Calculated properties

At the PBE+D3(BJ) level, GeSSe [P3m1, trigonal] shows a lowest zone-centre optic mode frequency (negative when imaginary) of 151.4 1/cm.
According to PBE, Cd5STe4 [R3m, rhombohedral] (remark: doubtful: it includes the strain energy of another functional's geometry) has a ΔEf of -0.53 eV/atom.
According to PBE, an iron atom occupying a platinum lattice site in PtSn2Zn [P-3m1, trigonal] (1 of 9 replaced) has an electronic density of states near the Fermi level (within about 0.4 eV) of 0.483 states/eV per atom and a spin polarization near the Fermi level of -11.26 %.
According to r²SCAN, a (001)-oriented Pd4Se surface [P-421c, tetragonal] (t_film = 5.6 Å) (remark: doubtful: it includes the strain energy of another functional's geometry) has a surface energy of 1.03 J/m2.
According to LDA, a neutral Si-on-Ge antisite in zinc-blende SiGe [F-43m] (32-atom cell) (remark: doubtful: the k-points may have missed a band edge, or a crossing of bands) has a calculated largest energy gap near the Fermi level of 0.591 eV and a calculated HOMO-LUMO gap of 0.591 eV. As measured, Si0.5Ge0.5 (alloy, amorphous) has an optical gap of 1.45 eV (film, hydrogenated a-Si,Ge:H, about 50 at.% Ge, glow discharge, Tauc plot).
According to PBE0@PBE, a (110)-oriented B3 AlAs surface (t_film = 10.1 Å) has an ionization energy of 6.10 eV. In experiments on AlAs (F-43m), the ionisation energy is 6 eV.
At the PBEsol level, a (110)-oriented zinc-blende CdS surface (t_film = 10.4 Å) shows a mean nearest-neighbour distance of 2.484 Å, a film thickness measured between the outermost atomic centers of 8.570 Å and a closest atom–atom distance of 2.450 Å.
At the PBE level, Cd4SeTe3 [P-43m, cubic] shows a highest Gamma-point phonon wavenumber of the calculated cell of 151.3 1/cm and an excess enthalpy over a mechanical mixture of F-43m CdTe and F-43m CdSe of 9.926 meV per atom.